Computed values

With RPA@r²SCAN, we obtain for TiB3N4 (Pm) an enthalpy of formation of -0.97 eV per atom.
Calculations on HgGaAlTe2Se2 (C2) with PET-OMAD-S+D3(BJ) (machine-learned potential) yield an enthalpy of formation of -0.37 eV per atom.
With MACE-MPA-0 (machine-learned potential), we obtain for RbLi2CuS2 (I4/mmm) an enthalpy of formation of -1.01 eV per atom.
With PET-OMat-S (machine-learned potential), we obtain for Pb5SeTe4 (R3m) (remark: doubtful: it relaxed to a cell whose proportions differ from the given one's by over 8%) an enthalpy of formation of -0.30 eV per atom.
With DFT-PBEsol, we obtain for AgHg2InS4 (I-42m) an enthalpy of formation of -0.32 eV per atom.
With DFT (LDA), we obtain for Nb2Mn3Si (R-3m) (remark: doubtful: it includes the strain energy of another functional's geometry) an enthalpy of formation of -0.38 eV per atom.
Calculations on Ca2AgMg (Amm2) with SevenNet-l3i5 (machine-learned potential) yield an enthalpy of formation of -0.18 eV per atom.
With PET-OMat-S (machine-learned potential), we obtain for Ta3Mo2WB6 (C2) an enthalpy of formation of -0.65 eV per atom.
With DFT-PBEsol, we obtain for Pb4MgS4Se (R-3m) an enthalpy of formation of -0.70 eV per atom.
With N12, we obtain for Pb5Sb2OTe (P4/mmm) an enthalpy of formation of -0.21 eV per atom.
Calculations on Y3Au3Ag3Al2Ga (Imm2) with vdW-DF-C09 (remark: doubtful: it includes the strain energy of another functional's geometry) yield an enthalpy of formation of -0.58 eV per atom.
With DFT (r2SCAN), we obtain for Cs2Na2PoTe (Imma) an enthalpy of formation of -1.17 eV per atom.
With hybrid DFT (HSE06), we obtain for Rb2Na2Mg3ZnAs4 (Fmm2) an enthalpy of formation of -0.67 eV per atom.
Calculations on Pb2CoZnO2Se2 (P3m1) with hybrid DFT (HSE06) (remark: not the ground state) yield an enthalpy of formation of -0.94 eV per atom.
With mBEEF, we obtain for ZrPt8 (I4/mmm) (remark: doubtful: it includes the strain energy of another functional's geometry) an enthalpy of formation of -0.53 eV per atom.
Calculations on NaAg3SiSe4 (P-43m) with DFT (r2SCAN) yield an enthalpy of formation of -0.35 eV per atom.
Calculations on Sc2InAl2N5 (C2/m) with DFT (LDA) (remark: doubtful: it includes the strain energy of another functional's geometry) yield an enthalpy of formation of -1.45 eV per atom.
With rMS-RPBEl, we obtain for ScHf3Nb2 (P-62m) an enthalpy of formation of 0.15 eV per atom.
Calculations on BaPtZn2 (R-3m) with MACE-MPA-0 (machine-learned potential) yield an enthalpy of formation of -0.52 eV per atom.
With optB86b-vdW, we obtain for TiVN (P4/nmm) an enthalpy of formation of -1.35 eV per atom.
With RPA@r²SCAN, we obtain for Zr3C2N (P-3m1) (remark: doubtful: it includes the strain energy of another functional's geometry) an enthalpy of formation of -1.34 eV per atom.
With SCAN+rVV10, we obtain for WVSe2Te2 (P3m1) an enthalpy of formation of -0.41 eV per atom.
Calculations on AuAgSb4 (P2/m) with DFT-PBEsol yield an enthalpy of formation of 0.02 eV per atom.
With SCAN, we obtain for La3Zn2Si (P4/mmm) (remark: doubtful: it includes the strain energy of another functional's geometry) an enthalpy of formation of -0.41 eV per atom.